In3AlN4 in Pm, -1.5% axial strain in the [010] direction by DFT (PBE) -> atomic volume 14 Å³ per atom